Computed values

Formula	Symmetry	System	Method	Remark	Result
monoclinic HfO2	P21/c, #14	Ta–N defect pair (Ta_Hf–N_i), lowest-energy configuration for each charge state	DFT-HSE06	the pair may not be bound; the supercell may bias an open shell's anisotropy; not checked against measurements	linear strain dependence of the formation energy under in-plane biaxial tension on (001), defect charge +3, Fermi level pinned at the valence band edge -11 meV/%; first derivative of the defect formation energy with respect to tensile strain, [100] uniaxial stress, q = +3, Fermi level pinned at the top of the valence band 68 meV/%
hexagonal La2O3	P-3m1	Y on La's site next to Y on La's site, in its lowest form at each charge	DFT-r2SCAN	the supercell may bias an open shell's anisotropy; not checked against measurements	linear strain dependence of the formation energy under in-plane biaxial tension on (001), defect charge +1, Fermi level pinned at the valence band edge 131 meV/%; strain sensitivity of the defect formation energy under [100] uniaxial tensile stress, signed minimum over orientations (q = +1, Fermi level at VBM) 16 meV/%; upper limit over orientations of the formation energy vs. tensile strain slope, uniaxial stress along [100], charge +1, Fermi energy at the valence band edge 30 meV/%